We ran r²SCAN on TiGeO4 [Pnc2] and found that its theoretical smallest direct gap is 3.159 eV.